According to rev-vdW-DF2, the dissociation of adsorbed Ru(acac)3 into adsorbed Ru(CH3C(O)CHC(CH2)O)(acac)2 and adsorbed H on Ru(10-15) (acac: acetylacetonate) (remark: this method missed its lab check) has a forward activation barrier from the adsorbed reactant of 0.45 eV and a transition-state energy relative to the gas-phase reactant of -5.15 eV.

At the optB88-vdW//rev-vdW-DF2 level, the reaction Al(CH3)2F* → Al(CH3)2* + F* on Mo(110) (remark: the same calculation in rev-vdW-DF2 missed its lab check; a pose with a barely broken bond is lower) shows a forward activation barrier from the adsorbed reactant of 0.56 eV.